Computed values

silver gold selenide Ag$_{3}$AuSe$_{2}$ (I4$_{1}$32) | AMSET (on r2SCAN's bands) | mobility of electrons in the photodiode: 225.9 cm²/(V s) | mobility of holes in the photodiode: 21.2 cm²/(V s)